First-principles data

Task: estimate the DFT (PBEsol) result for Hf2TaGe2 (P4/mbm).
Answer: elastic modulus C<sub>33</sub> 238.0 GPa, elastic modulus C<sub>44</sub> 124.1 GPa, isotropic Poisson ratio (VRH) 0.245, longitudinal acoustic velocity (polycrystalline average) 4.875 km/s, transverse elastic wave velocity in the polycrystal 2.834 km/s and θ<sub>D</sub> from the mean sound velocity 359.9 K